Computed values

With DFT (r2SCAN), we obtain for a (2-1-13) slab of Nb$_3$Mo$_3$SnSi (niobium molybdenum tin silicide) [No. 146] a surface energy of 2.45 J m⁻². Calculations on a (110) slab of Zn$_2$TeSe [No. 115] with r2SCAN+rVV10 yield a surface energy of 0.59 J m⁻². With r2SCAN+rVV10, we obtain for a (101) slab of Ag$_2$BeGeSe$_4$ [No. 121] (remark: perhaps lowered by a distortion) a surface energy of 0.53 J m⁻². With DFT (r2SCAN), we obtain for a (311) slab of intermetallic TiTaRe$_2$ [No. 225] a surface energy of 3.58 J m⁻². With DFT (r2SCAN), we obtain for the (100) surface of CrGe [P213] a surface energy of 1.15 J m⁻². With DFT (r2SCAN), we obtain for a (111) slab of Zr$_3$TaO (zirconium tantalum oxide) [No. 221] a surface energy of 2.01 J m⁻². With DFT (r2SCAN), we obtain for a (01-15) slab of HfZr$_3$N$_4$ (hafnium zirconium nitride) [No. 166] a surface energy of 1.95 J m⁻². With DFT (r2SCAN), we obtain for the (201) surface of V2Cr2C3 [C2/m] a surface energy of 2.14 J m⁻².